r2SCAN meta-GGA predicts that an O atom (of a hydroxyl; neighbours Zn at 1.96 Å (which has 4 O), Zn at 2.28 Å (5 O), In at 2.53 Å (6 O); H at 0.968 Å; 0.97 Å from the defect) at interstitial H (charge -1; as a hydroxyl; nearest metals Zn at 2.5 Å, In at 2.6 Å, Ga at 2.6 Å, Zn at 2.6 Å and Zn at 2.7 Å) in amorphous phase of In-Ga-Zn-O with 2:1:2 cation stoichiometry (remark: not checked against measurements; a learned potential made the glass; it may ionize in a larger cell; metals trap two of the electrons, and in HSE06 such forms are almost never as stable as charge +1; without the cell's charged background, about 0.2 eV higher per unit of positive charge; with the core hole its sign may differ) has an initial-state O 1s core-level shift (CLS) from the mean O binding energy in the defect-free film of 0.07 eV and an initial-state O 1s core-level binding energy shift relative to the same atom in the defect-free structure of 0.30 eV.